Simulation summary

Formula & Symmetry & Case & Functional & Remark & Result \\
\hline
AlBN$_2$ & P3m1 & +0.75% biaxial strain in the (0001) plane & DFT (PBEsol) & - & a 2.872 angstrom; c 4.653 angstrom; mass density 3.287 g/cm3; average nearest-neighbour interatomic distance 1.645 angstrom; minimum distance from B to its nearest neighbors 1.518 angstrom; largest B–ligand distance in the first coordination shell 1.518 angstrom \\
Li$_2$UO$_4$ & I4/mmm & - & r2SCAN meta-GGA & - & calculated minimum direct band gap 2.467 eV \\
Pt$_2$Cu$_3$Al$_5$ & P4/mmm & - & DFT (PBEsol) & - & V/N 14 A^3/atom \\
Cd$_2$Sn$_2$HgTe$_5$ & Cm & - & PET-OMAD-S (machine-learned potential) & - & V/N 28 A^3/atom \\
PbSnTe2 & P4/mmm & - & DFT-LDA & doubtful: it includes the strain energy of another functional's geometry & energy per atom referenced to the Pmm2 atomic arrangement 0.523 meV per atom \\
NaNdO2 & R-3m & at 9 GPa & DFT (PBEsol) & - & a 3.427 angstrom; c 15.64 angstrom; mass density 6.239 g/cm3; average nearest-neighbour interatomic distance 2.342 angstrom; minimum distance from O to its nearest neighbors 2.312 angstrom; largest O–ligand distance in the first coordination shell 2.430 angstrom \\
La2Ru2SnSi & P4mm & - & PET-OMat-S (machine-learned potential) & - & bulk elastic modulus 62 GPa \\
BeCuGaSe$_3$ & Cc & -0.5% biaxial strain in the (001) plane & DFT (PBEsol) & - & calculated band gap 1.0 eV \\
BaSrMgH$_6$ & P3m1 & - & HSE06 hybrid DFT & - & a 5.577 angstrom; c 4.367 angstrom; mass density 3.604 g/cm3; average nearest-neighbour interatomic distance 2.109 angstrom \\
Fe$_4$CoMn$_3$B$_4$ & Amm2 & - & PET-OMat-S (machine-learned potential) & - & V/N 9 A^3/atom \\
Nb$_6$AlIn & Pm-3 & - & HSE06 hybrid DFT & - & formation energy -0.2 eV/atom \\
Na$_4$TeO$_5$ & I4 & -0.5% biaxial strain in the (110) plane & HSE06 hybrid DFT & - & calculated minimum direct band gap 3.838 eV; strain-induced change in total energy 0.208 meV per atom; mean in-plane stress (negative in compression) -0.524 GPa \\
Zr$_3$Rh$_2$PdAlIn$_2$ & Amm2 & +2% biaxial strain in the (001) plane & rev-vdW-DF2 & - & near-Fermi-level density of states (DOS, window half-width ≈ 0.2 eV) 0.551 states/eV per atom \\
ZrSnSe$_2$Te$_2$ & P-3m1 & - & HSE06+D3(BJ) & - & near-Fermi-level density of states (DOS, window half-width ≈ 0.2 eV) 0.162 states/eV per atom \\
In5Ga2N7 & R3m & - & MACE-MPA-0 (machine-learned potential) & - & G$_{Hill}$ 52.91 GPa; Hill-averaged Young's modulus 138.5 GPa; stiffness matrix element C11 203.2 GPa; stiffness matrix element C12 81.06 GPa; stiffness matrix element C13 70.72 GPa; stiffness matrix element C33 233.8 GPa \\
AlGaN2 & P3m1 & -2.4% uniaxial strain along [11-20] & DFT (PBEsol) & - & hole conductivity effective mass (directional harmonic mean) 0.597 m_0; strain-induced change in total energy 6.146 meV per atom; σ (uniaxial, tension positive) -7.513 GPa \\
Mg4SSeTe2 & Aem2, #39 & - & r2SCAN meta-GGA & - & lowest ω$_{opt}$(Γ) (< 0 if imaginary) 46.17 cm^-1 \\
MoPt3 & Pmmn & - & PBEsol+DMFT & - & maximum dynamically screened moment of a d shell in the paramagnetic state 0.191 μB; largest instantaneous d-shell magnetic moment 1.799 μB; mass enhancement factor 1.079 \\
Ti4C3O & R-3m & - & DFT-LDA & doubtful: it includes the strain energy of another functional's geometry & formation energy -1.5 eV/atom \\
Ga$_2$S$_2$Te & R-3m & -3% biaxial strain in the (0001) plane, other dimensions held & HSE06+D3(BJ) & - & calculated band gap 0.0 eV \\
YTiGe & P4/nmm & - & r2SCAN meta-GGA & - & near-Fermi-level density of states (DOS, window half-width ≈ 0.2 eV) 0.932 states/eV per atom; G$_{Hill}$ 55.59 GPa; Hill-averaged Young's modulus 139.0 GPa; stiffness matrix element C11 155.8 GPa; stiffness matrix element C12 76.90 GPa; stiffness matrix element C13 53.60 GPa \\
VCo4Ga3 & Cmcm & at 2.5 GPa & r2SCAN meta-GGA & - & net magnetization 0.3 μB/atom \\
CaLaIrNi & Amm2 & - & PBEsol+DMFT & - & maximum dynamically screened moment of a d shell in the paramagnetic state 0.093 μB; largest instantaneous d-shell magnetic moment 0.965 μB; mass enhancement factor 1.205 \\
IrSnTe4 & C2/m & - & r2SCAN meta-GGA & - & V/N 29 A^3/atom \\